Computed values

r2SCAN meta-GGA run on W3Nb2MoRu3Ni3 [P-1] finished: mean nearest-neighbour (NN) distance of niobium for a coordination number of 12 = 2.724 Å